DFT results

## tetragonal Fe7Ge (I4/mmm, tetragonal)
PET-OMat-S (machine-learned potential) results
elastic stiffness coefficient c44: 111.8 GPa
ν_VRH: 0.279
polycrystalline longitudinal sound velocity: 5.277 km/s
transverse acoustic velocity vT in polycrystalline form: 2.921 km/s
θD from elastic constants: 427.3 K

## tetragonal La3ScPt4 (P4/mmm, tetragonal), constrained to the Ca3ScPt4 lattice
PBEsol results
elastic stiffness coefficient c44: 33.40 GPa
ν_VRH: 0.420
polycrystalline longitudinal sound velocity: 3.895 km/s
transverse acoustic velocity vT in polycrystalline form: 1.449 km/s
θD from elastic constants: 182.0 K

## Pd3Sn4 (R-3m)
PET-MAD-S 1.6 (machine-learned potential) results
elastic stiffness coefficient c44: 43.80 GPa
ν_VRH: 0.359
polycrystalline longitudinal sound velocity: 3.863 km/s
transverse acoustic velocity vT in polycrystalline form: 1.810 km/s
θD from elastic constants: 219.2 K

## hexagonal Hf6SnBi2 (P-62m, hexagonal)
PET-OMat-S (machine-learned potential) results
elastic stiffness coefficient c44: 42.92 GPa
ν_VRH: 0.373
polycrystalline longitudinal sound velocity: 3.373 km/s
transverse acoustic velocity vT in polycrystalline form: 1.518 km/s
θD from elastic constants: 178.9 K

## CaS2C2O6Br6 (R-3)
SevenNet-0+D3(BJ) (machine-learned potential) results
elastic stiffness coefficient c44: 2.02 GPa
ν_VRH: 0.351

## tetragonal Mg2BeZn2Te5 (I-4m2, tetragonal)
PET-MAD-S 1.6 (machine-learned potential) results
elastic stiffness coefficient c44: 26.07 GPa
ν_VRH: 0.289
polycrystalline longitudinal sound velocity: 3.893 km/s
transverse acoustic velocity vT in polycrystalline form: 2.122 km/s
θD from elastic constants: 228.8 K

## tetragonal BaRhIrSn2 (I-4m2, tetragonal)
PET-OMAD-S (machine-learned potential) results
elastic stiffness coefficient c44: 39.02 GPa
ν_VRH: 0.301
polycrystalline longitudinal sound velocity: 3.585 km/s
transverse acoustic velocity vT in polycrystalline form: 1.914 km/s
θD from elastic constants: 223.0 K

## rhombohedral Y3Sc3Ga2N8 (R3m, rhombohedral)
PET-OMat-S (machine-learned potential) results
elastic stiffness coefficient c44: 74.27 GPa
ν_VRH: 0.315
polycrystalline longitudinal sound velocity: 7.030 km/s
transverse acoustic velocity vT in polycrystalline form: 3.653 km/s
θD from elastic constants: 527.8 K

## rhombohedral NbCo3 (R-3m, rhombohedral)
MACE-MPA-0 (machine-learned potential) results
elastic stiffness coefficient c44: 81.73 GPa
ν_VRH: 0.319
polycrystalline longitudinal sound velocity: 6.291 km/s
transverse acoustic velocity vT in polycrystalline form: 3.246 km/s
θD from elastic constants: 470.0 K

## InGa3N4 (R3m)
PET-OMAD-S (machine-learned potential) results
elastic stiffness coefficient c44: 67.52 GPa
ν_VRH: 0.286
HV (empirical estimate): 12.25 GPa
polycrystalline longitudinal sound velocity: 6.516 km/s
transverse acoustic velocity vT in polycrystalline form: 3.568 km/s
θD from elastic constants: 512.0 K

## hexagonal BaAu2 (P6/mmm, hexagonal)
MACE-MPA-0 (machine-learned potential) results
elastic stiffness coefficient c44: 18.05 GPa
ν_VRH: 0.335
polycrystalline longitudinal sound velocity: 2.529 km/s
transverse acoustic velocity vT in polycrystalline form: 1.259 km/s
θD from elastic constants: 136.1 K

## ScCo2Ga2 (I4/mmm)
PET-OMat-S (machine-learned potential) results
elastic stiffness coefficient c44: 29.62 GPa
ν_VRH: 0.386
polycrystalline longitudinal sound velocity: 4.885 km/s
transverse acoustic velocity vT in polycrystalline form: 2.106 km/s
θD from elastic constants: 285.6 K

## trigonal NaTiS2 (P-3m1, trigonal)
HSE06 results
elastic stiffness coefficient c44: 36.11 GPa
ν_VRH: 0.240
polycrystalline longitudinal sound velocity: 6.348 km/s
transverse acoustic velocity vT in polycrystalline form: 3.713 km/s
θD from elastic constants: 468.9 K

## MnNi3 (P63/mmc)
MEAM (force field) results
elastic stiffness coefficient c44: 65.92 GPa
ν_VRH: 0.316
polycrystalline longitudinal sound velocity: 5.699 km/s
transverse acoustic velocity vT in polycrystalline form: 2.955 km/s
θD from elastic constants: 438.4 K

## BaSrZn2Si2 (P-6m2)
PET-OMAD-S (machine-learned potential) results
elastic stiffness coefficient c44: 28.68 GPa
ν_VRH: 0.207
polycrystalline longitudinal sound velocity: 4.534 km/s
transverse acoustic velocity vT in polycrystalline form: 2.755 km/s
θD from elastic constants: 312.2 K

## tetragonal La2Ir4GaGe3 (P-4m2, tetragonal)
SevenNet-0 (machine-learned potential) results
elastic stiffness coefficient c44: 21.32 GPa
ν_VRH: 0.424
polycrystalline longitudinal sound velocity: 3.702 km/s
transverse acoustic velocity vT in polycrystalline form: 1.345 km/s
θD from elastic constants: 170.1 K